* a-HfO2 (6.7 OH/nm²), reaction O-[C3H9Si]* + Hf(OtBu)4 → O-Hf(OtBu)3* + [C3H9Si]OtBu (Hf(OtBu)4 = tetrakis(tert-butoxo)hafnium) at a full inhibitor layer of (dimethylamino)trimethylsilane (bound by SiMe3(NMe2) + H* → SiC3H9* + C2H7N; 2.5 per nm²), cell footprint 1.19 nm²: HSE06-D3(BJ)//r²SCAN+rVV10 (remark: not checked against measurements; one patch of a glass that a learned potential made) transition-state energy (relative to the separated reactants) 1.18 eV, reaction energy (from the separated reactants to the adsorbed products) -0.38 eV, reaction energy (from the separated reactants to the separated products) -0.41 eV
* an isolated pair of neutral Be and Zr atoms, lowest electronic state found, relative to the separate atoms: scalar-relativistic Hartree-Fock (remark: not checked against measurements) interaction energy (0.8 Å apart) 90.08 eV, interaction energy (0.9 Å apart) 57.61 eV, interaction energy (1 Å apart) 36.89 eV, interaction energy (1.1 Å apart) 23.94 eV, interaction energy (1.2 Å apart) 16.01 eV, interaction energy (1.3 Å apart) 11.16 eV
* gas-phase reaction P(CF3)Cl2 → PCl2 + CF3: r²SCAN-D4//PBE0-D3(BJ) bond dissociation enthalpy at 298 K 241.6 kJ/mol
* bare TiN(100), reaction RuCp2 → C10H9Ru* + H* (by C-H scission, on the surface's metal atoms; RuCp2 = bis(cyclopentadienyl)ruthenium) at a full inhibitor layer of bis(dimethylamino)dimethylsilane (bound by SiMe2(NMe2)2 → SiC4H12N* + C2H6N*; 1.1 per nm²), less one molecule per cell,, 1.78 nm² cell: r²SCAN+rVV10 (remark: an unconfirmed saddle) Bader charge of the reacting Ti atom at the transition state 1.88 e, Bader charge of the reacting C atom at the transition state -0.44 e, Bader charge of the reacting H atom at the transition state 0.35 e
* rock-salt MgO with 1 Be for Mg in 16 formula units, (111) film at -1% biaxial strain, space group Cm, pseudocubic axes a ≤ b ≤ c, single domain at 0 K and fixed strain: DFT (LDA) (remark: the same calculation in r2SCAN+rVV10 missed its lab check; r2SCAN+rVV10 misses the rise in permittivity seen in real (Be,Mg)O films) mean static permittivity 9.76, static permittivity normal to the film 10.4, static permittivity along a 9.68, static permittivity along b 9.68, static permittivity along c 9.90
* reaction Al(N(CH3)2)2(EtCp)* → Al(N(CH3)2)(EtCp)* + N(CH3)2* on Al/Ni-terminated NiAl(110): rev-vdW-DF2 (remark: this method puts whole depositions too far uphill) reaction energy (each species adsorbed separately) 0.11 eV
* short-circuited TiB2(0001)/AlN(0001)/TiB2(0001) capacitor with a wurtzite film and Ti-terminated electrodes, film thickness 8 cation planes, AlB2-type TiB2 electrodes strained to the film, sharp interfaces, single domain, plane index increasing in the direction of P: r²SCAN+rVV10 (remark: not checked against measurements) mean cation Bader charge in cation plane 7 2.40 e, mean cation Bader charge in cation plane 8 1.50 e
* amorphous indium zinc oxide with an atomic In:Zn ratio of 2:1, In atom (bonded to 5 O; 3.60 Å from the defect) at interstitial H (charge -1; as H on metal; nearest metals Zn at 1.6 Å, In at 2.1 Å, In at 3.1 Å, In at 3.6 Å and Zn at 3.6 Å): HSE06 on r²SCAN geometries (remark: such values missed their lab check, which had only other elements; a learned potential made the glass; usually not the lowest form at this charge) quadrupole coupling C_Q of ¹¹⁵In -205 MHz
* H–I bond cleavage (HI* → H* + I*) on the O-covered (14.5 atoms/nm²) Si termination of tetragonal MoSi2(112), 1.24 nm² of surface per periodic cell: harmonic transition-state theory on rev-vdW-DF2 (remark: this method missed its lab check on clean surfaces' barriers; the surface itself rearranges; the layer has a lower arrangement that the search missed; may include a further rebuilding of the surface) log10 of the forward rate constant in s⁻¹ (200 °C) 11.4, log10 of the forward rate constant in s⁻¹ (300 °C) 11.7, log10 of the forward rate constant in s⁻¹ (400 °C) 11.8
* clean gold (111) surface, ordered monolayer of the thiol C12H10S (R-SH → RS* + ½ H2, R = biphenyl-4-yl), 4.58 × 10¹⁴ molecules/cm², 2 per cell: optB88-vdW on rev-vdW-DF2 geometries (remark: this kind of calculation missed its lab check; without the metal adatoms that real thiolates bind; such changes were mostly too negative; noisy by about 0.05 eV; without the herringbone reconstruction) change in work function on coating -1.39 eV
* anatase TiO2 with 1 Ga for Ti and 1 interstitial Li in 16 formula units, lowest arrangement found, stress-free, space group C2, the ideal anatase cell's axes a ≤ b, single domain at 0 K and fixed strain: DFT (LDA) (remark: the same calculation in r2SCAN+rVV10 missed its lab check) mean static permittivity 44.4, static permittivity along a 52.8, static permittivity along b 52.8, static permittivity along c 27.5
* 4H-carborundum, O atom occupying a C lattice site, 4H polytype, C(h) site, q = +1, 1 unpaired electron, no phonon-carrier scattering, directionally averaged: r²SCAN + T-matrix and Boltzmann transport (remark: this method missed its lab check on dopants that give free carriers; the defect's scattering is probably a little low; leaves out scattering by the defect's spin or reorientation) threshold defect concentration (lowering the lattice thermal conductivity at 300 K by 10%) 5.5e+18 cm⁻³, threshold defect concentration (lowering the lattice thermal conductivity at 300 K by 50%) 9.4e+19 cm⁻³
* amorphous In-Ga-Zn oxide (In:Ga:Zn = 1:1:2), Zn atom (neighbours O at 1.91, 1.92 and 2.00 Å; H at 1.69 Å; nearest metal In at 3.02 Å; 1.69 Å from the defect) at an O vacancy holding two H (charge 0; as two H on metals; the missing O was bonded to 3 In and 1 Zn; nearest metals In at 2.1 Å, Zn at 2.3 Å, In at 2.5 Å, In at 2.6 Å and Zn at 3.4 Å): DFT (r2SCAN) (remark: such values missed their lab check; a learned potential made the glass; includes a lasting rearrangement of the glass) quadrupole coupling C_Q of ⁶⁷Zn 33.4 MHz, field-gradient asymmetry η 0.67
* isolated system of one neutral silicon atom and one neutral zinc atom, lowest-lying state found, unrestricted orbitals: scalar-relativistic r²SCAN (remark: spin-contaminated, so the true ground state's may differ) net number of unpaired spins (0.2 Å apart) 0.00, net number of unpaired spins (0.6 Å apart) 0.00, net number of unpaired spins (0.7 Å apart) 0.00
* wurtzite Al0.75Sc0.25N(0001) thin-film capacitor with its top and bottom Cu(111) electrodes shorted together, 8 cation monolayers, alloy ordered with zigzag chains of the minor cation, misfit taken up by straining the fcc Cu, atomically abrupt interfaces, no domain walls, numbering starts at the interface with negative polarization charge: r²SCAN+rVV10 (remark: not checked against measurements) out-of-plane polar cation-anion offset in cation plane 7 0.55 Å, out-of-plane polar cation-anion offset in cation plane 8 0.60 Å
* a-SiO2 (4.1 OH/nm²), reaction O-H* + Ru(acac)3 → O-Ru(acac)2* + Hacac (Ru(acac)3 = tris(acetylacetonato)ruthenium) at a full inhibitor layer of (dimethylamino)trimethylsilane (bound by SiMe3(NMe2) + H* → SiC3H9* + C2H7N; 2.8 per nm²), less one molecule per cell,, supercell area 1.45 nm², p_gas = 10 Pa: transition-state theory on optB88-vdW//r²SCAN+rVV10 (remark: not checked against measurements; from a constrained structure, not a true saddle; one patch of a glass that a learned potential made; the slab has a lower form; the top may be a constrained point on the way into the layer; with estimated vibrations) log10 of the reverse rate constant in s⁻¹ (250 °C) 3.8, log10 of the reaction probability per collision (250 °C) -16.1
* Au5K3Pb (No. 74), relaxed using the r2SCAN functional, a the shortest axis and b the longest: HSE06 + Boltzmann transport with a constant relaxation time (remark: the same calculation in r2SCAN missed its lab check on Hall coefficients for a constant mean free path; a component's sign depends on the scattering that is assumed; so anisotropic that a polycrystal's value can lie far from the mean) ordinary weak-field Hall coefficient at 295 K (negative if electron-like) (field along a) -52.2 ×10⁻¹⁰ m³/C, ordinary weak-field Hall coefficient at 295 K (negative if electron-like) (field along b) 4.54 ×10⁻¹⁰ m³/C, ordinary weak-field Hall coefficient at 295 K (negative if electron-like) (field along c) -17.6 ×10⁻¹⁰ m³/C, ordinary weak-field Hall coefficient at 295 K (negative if electron-like) (averaged over directions) -21.8 ×10⁻¹⁰ m³/C
* clean Si(001)-2×1 whose outermost atomic layer is As, reaction Sb (adatom) + As (top layer) → Sb (top layer) + As (adatom) (incorporation of an adatom), cell cross-section 2.36 nm² parallel to the surface: r²SCAN+rVV10 (remark: not checked against measurements) incorporation energy (negative if favourable) 0.37 eV
* low-density a-InGaZnO4 model with ρ = 5.24 g·cm⁻³, In atom (bonded to 5 O at 2.02 to 2.37 Å), non-defective cell, melt-quench realization 5: r²SCAN with semicore states (remark: such values missed their lab check, which had only other elements; a learned potential made the glass) quadrupole coupling C_Q of ¹¹⁵In -292 MHz
* Al(CH3)2F* → Al(CH3)F* + CH3* on Rh(111): optB88-vdW//rev-vdW-DF2 (remark: the same calculation in rev-vdW-DF2 missed its lab check) activation barrier from the adsorbed reactant 0.04 eV, energy of the transition state relative to the gas-phase reactant -1.84 eV
* NbF5 on Si-terminated NbSi2(10-12): rev-vdW-DF2 (remark: this method missed its lab check on binding energies) harmonic free energy of adsorption at 10 Pa (200 °C) 0.64 eV, harmonic free energy of adsorption at 10 Pa (300 °C) 0.92 eV, harmonic free energy of adsorption at 10 Pa (400 °C) 1.18 eV
* 2H-molybdenum(IV) sulfide, Cr atom occupying a Mo lattice site: G0W0 from r²SCAN + r²SCAN+rVV10 relaxation energies (remark: less sure for a partly filled d or f shell; not converged with the cell's size; not checked against measurements) transition level above valence band (0/-1) 1.20 eV
* monoclinic (P21/c) HfO2 with Y on 6.25% of the cation sites, Ti on 3.12% of the cation sites and compensating vacancies on 1.56% of the O sites, stress-free, one quasi-random Hf29Y2TiO63 cell: r²SCAN+rVV10 (remark: not checked against measurements) shortest edge of the pseudocubic cell 5.119 Å, middle edge of the pseudocubic cell 5.187 Å, longest edge of the pseudocubic cell 5.270 Å
* isolated system of one neutral lithium atom and one neutral bismuth atom, lowest-energy state found, with respect to the isolated atoms: scalar-relativistic PBE0 (remark: not checked against measurements) interaction energy (0.4 Å apart) 812.9 eV, interaction energy (0.45 Å apart) 591.5 eV, interaction energy (0.5 Å apart) 441.7 eV, interaction energy (0.6 Å apart) 262.4 eV